Computed values

| Crystal | Theory | Remark | Hole barrier from the lower sheet into the upper [eV] |
|---|---|---|---|
| PbBi2Te4/SnSe2 heterobilayer | r2SCAN+rVV10 with HSE06 band edges | this method failed a lab check: barrier for holes | -0.806 |
| SnS2/WSi2N4 heterobilayer | r2SCAN+rVV10 with HSE06 band edges | this method failed a lab check: barrier for holes | 1.69 |